First-principles data

We ran rev-vdW-DF2 on interstitial oxygen beneath the stepped Ru(10-15) surface (least tightly bound of 15 adsorbed O per cell (14.8 per nm²), incorporated at its most favorable site up to 2.15 Å into the slab, with the others kept on the surface) and found that its vibrational frequency of O in the fixed host (lowest of three modes) is 442 cm⁻¹, its vibrational frequency of O in the fixed host (middle of three modes) is 485 cm⁻¹ and its vibrational frequency of O in the fixed host (highest of three modes) is 601 cm⁻¹.
We ran rev-vdW-DF2 on subsurface interstitial O under the Al-terminated NiAl(100) surface (1.5 O atoms/nm², most stable site 2.15 to 4.3 Å deep) and found that its vibrational frequency of O in the fixed host (lowest of three modes) is 362 cm⁻¹, its vibrational frequency of O in the fixed host (middle of three modes) is 400 cm⁻¹ and its vibrational frequency of O in the fixed host (highest of three modes) is 736 cm⁻¹.